According to GGA-PBEsol, B-type Y₂O₃ (+3% biaxial strain parallel to (010)) has an electron effective mass m* of 1.04 mₑ.
According to GGA-PBEsol, InGeO3 (P-31m) has an electron effective mass m* of 0.23 mₑ.
According to LDA, Pb₄Se₃Te (P4mm, no. 99) (remark: doubtful: the gap is so narrow that the bands may be inverted) has an electron effective mass m* of 0.20 mₑ.
At the LDA level, SrCaCu₄O₄ (I4̄m2, no. 119) (sheared by +6.75% between the [100] and [001] axes) (remark: doubtful: the cells may differ in a second way, such as a distortion that only some of them made, so their differences needn't come from the stated change) shows an electron effective mass m* of 0.45 mₑ.
According to GGA-PBEsol, Mg₂Cd₃S₃Se₂ (Imm2, no. 44) (under uniaxial strain of +1% in the [001] direction, other dimensions fixed) has an electron effective mass m* of 0.15 mₑ.
According to r²SCAN, Tl₂HCl (P4/mmm, no. 123) has an electron effective mass m* of 0.38 mₑ.
At the TASK level, WMoAs₂Br₂ (P3m1, no. 156) (+2% biaxial strain parallel to (0001)) shows an electron effective mass m* of 0.69 mₑ.
According to r²SCAN, KSeO₄ (P1̄, no. 2) (+0.75% uniaxial strain parallel to [100]) has an electron effective mass m* of 1.64 mₑ.
At the HSE06 level, RbIBr₂ (R3̄m, no. 166) (with the lattice vectors of KIBr₂) shows an electron effective mass m* of 0.65 mₑ.
According to SCAN, NaGeBiTe₃ (P3m1, no. 156) (+2% uniaxial strain parallel to [0001]) has an electron effective mass m* of 0.18 mₑ.
At the GGA-PBEsol level, CaVAsO₆ (P312, no. 149) shows an electron effective mass m* of 0.94 mₑ.
At the r²SCAN level, ScMnBr₅ (C2/c, no. 15) (remark: doubtful) shows an electron effective mass m* of 2.23 mₑ.